DFT results

## rubidium palladium hydride (Rb2PdH2) (I4/mmm)
HSE results
calculated VBM–CBM gap: 1.72 eV